formula, space group, system, method, remark, result
orthorhombic Ba2 Ir1 O3, #71, -, BEEF-vdW, -, density of states within about 0.2 eV of the Fermi level 0.285 states/eV per atom
orthorhombic Mg1 O3 V1, #63, "Mn replacing vanadium (Mn_{V}), 1 out of 8", GGA-PBEsol, -, substitution energy 3.1 eV
trigonal ordered NbMoS1.5Se2.5, #156, "Te replacing Se (Te_{Se}) (site 2 of 5), 1 out of 15", rVV10, -, substitution energy 0.6 eV
trigonal At1 La1 Ni1 O6, #149, "neutral F interstitial defect (F_{i}), periodic cell with 27 atoms", r2SCAN+rVV10, -, net spin moment of the cell 1 μB; largest spin moment on one atom 0.141 μB
orthorhombic Al2 Cu5 V1, #47, "neutral Cu on the vanadium site (Cu_{V}), periodic cell with 32 atoms", HSE12, doubtful, net spin moment of the cell 2.239 μB
Ta2W2Se7Te, Pm, "neutral Te-on-Ta antisite (next to 6 Se), 24-atom cell, from the pure elements", OFR2, doubtful: it includes the strain energy of another functional's geometry, defect formation energy 4.9 eV
tetragonal Na1 O1 Rb1, #129, "(100) slab, 6.1 Å thin film", GGA-PBEsol, -, ionization energy 2.5 eV
cubic Fe2 Ga1 Mn1, #225, "(110) slab, 7.9 Å thin film", GGA-PBEsol, not the ground state, mean distance to the nearest neighbour 2.392 Å; distance between the film's outermost nuclei 6.394 Å; shortest distance between two atoms 2.346 Å
BaIrZnIn, R3m, "neutral Ba interstitial, 32-atom cell", r²SCAN, -, density of states within about 0.4 eV of the Fermi level 0.564 states/eV per atom
Ba3CaTe3Se, Amm2, -, PBEsol+D3(BJ), doubtful: it includes the strain energy of another functional's geometry, energy of formation -1.7 eV/atom
monoclinic WO3, #14, "Y replacing W (Y_{W}) (site 2 of 2), 1 out of 8", r²SCAN, -, mean distance from the doped site to its 6 nearest neighbours 2.203 Å; change in volume per atom 5.518 %
cubic Cr2 V1 W1, #225, "neutral vanadium-site vacancy (v_{V}), relative to the pure elements, supercell of 32 atoms", r²SCAN, -, defect formation energy 4.8 eV